GGA-PBEsol gives In3Ga2N5 in Cm an avg. distance from Ga to its 4 NNs of 1.973 angstrom. r²SCAN gives In2GaAl2AsSb4 in C2 an avg. distance from Ga to its 4 NNs of 2.625 angstrom and an avg. distance from In to its 4 NNs of 2.787 angstrom. r²SCAN+D3(BJ) predicts that Al7GaTe3Se3S2 in Pm has an avg. distance from Ga to its 4 NNs of 2.530 angstrom and an avg. distance from Al to its 4 NNs of 2.506 angstrom. GGA-PBEsol gives In4Ga2Al3Sb3As6 in Cm an avg. distance from Ga to its 4 NNs of 2.518 angstrom and an avg. distance from In to its 4 NNs of 2.672 angstrom. GGA-PBEsol predicts that Sb3Al2GaP2As4 in Cm has an avg. distance from Ga to its 4 NNs of 2.449 angstrom and an avg. distance from Al to its 4 NNs of 2.452 angstrom. PBE+D3(BJ) gives In4Ga2Se3S3 in Cm an avg. distance from Ga to its 4 NNs of 2.500 angstrom. GGA-PBE predicts that In2GaAl3Sb6 in C2 has an avg. distance from Ga to its 4 NNs of 2.699 angstrom and an avg. distance from In to its 4 NNs of 2.843 angstrom. GGA-PBE predicts that LuAl2GaO6 in Cm has an avg. distance from Ga to its 4 NNs of 2.032 angstrom and an avg. distance from Al to its 4 NNs of 1.798 angstrom. GGA-PBE gives AlGa2Nb3N8 in Pm an avg. distance from Ga to its 4 NNs of 1.967 angstrom and an avg. distance from Al to its 4 NNs of 1.900 angstrom. GGA-PBEsol gives InGa3AsPSb2 in Cm an avg. distance from Ga to its 4 NNs of 2.554 angstrom. GGA-PBEsol gives InGa2Al2P5 in Pm an avg. distance from Ga to its 4 NNs of 2.368 angstrom and an avg. distance from In to its 4 NNs of 2.497 angstrom. r²SCAN predicts that InGaAl3Sb5 in Cm has an avg. distance from Ga to its 4 NNs of 2.668 angstrom and an avg. distance from In to its 4 NNs of 2.812 angstrom. GGA-PBE gives In2Ga3AlP6 in Pm an avg. distance from Ga to its 4 NNs of 2.412 angstrom and an avg. distance from In to its 4 NNs of 2.540 angstrom. GGA-PBE predicts that ScGaO3 in Cm has an avg. distance from Ga to its 4 NNs of 1.960 angstrom. GGA-PBE gives CdZnAl2Ga2O8 in C2/m an avg. distance from Ga to its 4 NNs of 2.029 angstrom and an avg. distance from Al to its 4 NNs of 1.834 angstrom. r²SCAN gives Cs2AlGaS4 in C2 an avg. distance from Ga to its 4 NNs of 2.284 angstrom and an avg. distance from Al to its 4 NNs of 2.258 angstrom.